Computed values

Task: estimate the r²SCAN result for intermetallic La2Pt4Al5 (Fmmm, No. 69).
Answer: principal EFG component Vzz at the Pt site -11.7 ×10²¹ V/m² and EFG asymmetry parameter η at the Pt site 0.73

Q: What does GW (G₀W₀@r2SCAN) give for Hf3Pd4Sb4 (I-42m)?
A: The calculated lowest direct bandgap is 1.22 eV, the calculated band gap including spin-orbit coupling is 0.73 eV and the calculated minimum direct band gap with spin-orbit coupling is 1.17 eV.

Task: estimate the r²SCAN result for 193Ir Mössbauer spectroscopy of intermetallic Co2Ni3Ir (Cmmm, No. 65).
Answer: QS(Ir) -0.34 mm/s, principal EFG component Vzz at the Ir site -2.20 ×10²¹ V/m² and EFG asymmetry parameter η at the Ir site 0.04

Q: What does HSE06 + SOC give for mobile holes (h⁺) in intermetallic BaIrIn4 (Pmma, No. 51)?
A: The peak τ-scaled power factor σS²/τ at 600 K is 2.6 ×10¹⁰ W/(m K² s).

Q: What does r2SCAN+rVV10 give for MgHg3Cl8 (R-3m)?
A: The principal EFG component Vzz at the Hg site is 5.99 ×10²¹ V/m² and the EFG asymmetry parameter η at the Hg site is 0.14.

Q: What does r2SCAN + SOC give for electron carriers in GeSb2Se4 (R-3m, No. 166) (remark: The undoped crystal's own electrons and holes change the coefficient by 10 μV/K or more up to 10¹⁹ per cm³ at 600 K and up to 10¹⁹ at 900 K, and the second set's often at heavier doping and lower temperature too. Those values, of which some even have their sign reversed, hang on the gap, and on giving electrons and holes the same relaxation time. r2SCAN usually makes a gap too narrow. HSE06 gives these bands a gap of 0.30 eV)?
A: The peak τ-scaled power factor σS²/τ at 300 K is 16 ×10¹⁰ W/(m K² s), the peak τ-scaled power factor σS²/τ at 600 K is 50 ×10¹⁰ W/(m K² s) and the peak τ-scaled power factor σS²/τ at 900 K is 84 ×10¹⁰ W/(m K² s).

Q: What does r²SCAN give for intermetallic Fe6NiIr (P4/mmm, No. 123)?
A: The principal EFG component Vzz at the Ir site is -2.58 ×10²¹ V/m² and the EFG asymmetry parameter η at the Ir site is 0.00.

Q: What does r²SCAN give for the sodium chromium fluoride Na2CrF8 (C2/m, No. 12)?
A: The NC (300 K) is 1.5e+21 per cm³ and the separation between Ec↑ and Ec↓ is 0.80 eV.

Task: estimate the r²SCAN result for the calcium tin arsenide Ca5Sn2As (I4/mcm, No. 140).
Answer: V/N 29.8 Å3/atom

Q: What does r2SCAN+rVV10 with HSE06 band edges give for the AgI (100)/ZnSnSb2 (100) heterojunction, coincidence cell 3 (remark: not checked against measurements)?
A: The VBO (AgI − ZnSnSb2) is -0.78 eV and the CBO (AgI − ZnSnSb2) is 1.13 eV.

Q: What does r²SCAN give for the strontium indium nitride Sr5In2N4 (Cmce, No. 64)?
A: The E_form is -0.68 eV atom⁻¹.

Q: What does r²SCAN give for intermetallic LiRh (P-6m2, No. 187)?
A: The visible transmittance T_vis at a film thickness of 10 nm is 22 %.

Q: What does r2SCAN + SOC give for ZrFePd6 (P4/mmm)?
A: The Zr orbital moment for magnetization along the c axis is -0.001 Bohr magnetons, the Fe orbital moment for magnetization along the c axis is 0.064 Bohr magnetons, the orbital contribution to the Zr magnetic moment with spins oriented along the a axis is 0.003 Bohr magnetons and the orbital contribution to the Fe magnetic moment with spins oriented along the a axis is 0.061 Bohr magnetons.

Q: What does r²SCAN give for 197Au Mössbauer spectroscopy of intermetallic SrAu2Ga (R-3m, No. 166)?
A: The QS(Au) is 2.40 mm/s, the principal EFG component Vzz at the Au site is 22.6 ×10²¹ V/m² and the EFG asymmetry parameter η at the Au site is 0.00.

Q: What does r2SCAN+rVV10 give for the InN (0001)A/BiPO4 (0001) interface?
A: The interface dipole Δ is -1.17 eV.

Task: estimate the r2SCAN + SOC result for holes in AuAlS2 (P63/mmc).
Answer: maximum power factor divided by relaxation time at 300 K with a Seebeck coefficient magnitude of at least 100 μV/K 24 ×10¹⁰ W/(m K² s)